First-principles data

## thortveitite-type indium digermanate (space group No. 12), -3.6% biaxial strain parallel to (100), zero out-of-plane strain
DFT (LDA) results
total energy per atom referenced to zero strain: 33.91 meV/atom
mean in-plane stress σ_∥ (positive = tensile): -11.94 GPa

## C9H6FNO3Se (space group P-1)
r2SCAN+D3(BJ)-ATM results
enthalpy of formation: -0.14 eV/atom

## VNbCr2O8 (space group No. 47)
PET-OMat-S (machine-learned potential) results
mean atomic volume: 10.9 A^3/atom

## CdZn2Sr3Ba3Ge3 (space group No. 44)
DFT-r2SCAN results
enthalpy of formation: -0.45 eV/atom

## HgTe (space group F-43m)
WC results
remark: doubtful: it includes the strain energy of another functional's geometry
relative energy E_rel (reference: P42/mnm structure): -42.93 meV/atom

## 2H-barium nickel trioxide (space group No. 194), +1% (11-20) biaxial strain
DFT-HSE06 results
(11-20) out-of-plane strain: -0.568 %

## indium orthovanadate-III, +3% (001) biaxial strain
AM05 results
directionally averaged hole effective mass (harmonic mean): 2.031 m₀

## ZnNi3La2Sb4 (space group No. 115), [110] axis strained uniaxially by -0.5%
DFT-HSE06 results
remark: doubtful: the average over energy may be far from the value at the Fermi level itself, and can even change the other way
DOS near E_F (about ±0.2 eV): 0.264 states/eV per atom

## In2AsPO6 (space group No. 160)
MACE-MPA-0+D3(BJ) (machine-learned potential) results
bulk modulus B_0: 79 GPa

## Hg3MgSe2Te2 (space group No. 35), lattice parameters set to MgCd3Se2Te2 values
DFT-r2SCAN results
remark: doubtful: the gap is so narrow that the bands may be inverted
directionally averaged hole effective mass (harmonic mean): 0.113 m₀

## Ca4RhSn3 (space group Pmm2)
SevenNet-l3i5 (machine-learned potential) results
Voigt–Reuss–Hill shear modulus: 14.71 GPa
Young's modulus E in the Hill approximation: 38.96 GPa
VRH Poisson's ratio: 0.324
v_L (polycrystal): 3.570 km s⁻¹
shear sound speed (polycrystalline): 1.821 km s⁻¹
Debye temperature from elastic constants: 197.8 K

## C2H6Cd (space group No. 14)
HSE06+BSE results
binding energy of the lowest zero-momentum exciton: 1.090 eV
lowest bright exciton energy: 4.140 eV
589 nm refractive index with excitonic contributions included: 1.978

## IrPtGe2Si2 (space group R-3m)
BLYP results
DOS near E_F (about ±0.2 eV): 0.218 states/eV per atom

## C18H4Cl4As4S4 (space group No. 2), [001] axis strained uniaxially by -1.5%
r2SCAN+D4 results
electron band mass: 3.07 m₀

## MgHg3STe3 (space group No. 160)
MACE-MPA-0 (machine-learned potential) results
c44: 10.42 GPa
VRH Poisson's ratio: 0.338
v_L (polycrystal): 2.900 km s⁻¹
shear sound speed (polycrystalline): 1.434 km s⁻¹
Debye temperature from elastic constants: 147.7 K

## Cu2YMg (space group No. 194)
SevenNet-0 (machine-learned potential) results
enthalpy of formation: -0.23 eV/atom